Calculations on Pt (111) bonded to CaF2 (111) with r2SCAN+rVV10 with HSE06 band edges yield an electron barrier of 5.02 eV.
Calculations on fcc Pd (111)/chalcopyrite CuAlTe2 (110) with r2SCAN+rVV10 with HSE06 band edges (remark: this method failed a lab check: a barrier's change between two metals on one substrate) yield an electron barrier of 1.31 eV and a hole barrier of 0.804 eV.